With r²SCAN+rVV10, we obtain for dichlorobis(cyclopentadienyl)hafnium adsorbed on a full inhibitor layer of acetic acid (bound by AcOH + OH* → C2H3O2* + H2O; 3.4 per nm²) on amorphous SiO2 film surface with an areal OH density of 4.1/nm² (lateral cell area: 1.45 nm²) (remark: not checked against measurements; one patch of a glass that a learned potential made; the slab has a lower form) a ΔE_ads for the molecularly adsorbed state (negative = stable) of -0.94 eV.